Calculated properties

YBa$_{2}$F$_{7}$ (C2/c, monoclinic) / DFT (r2SCAN) / atomic volume: 15.1 Å3/atom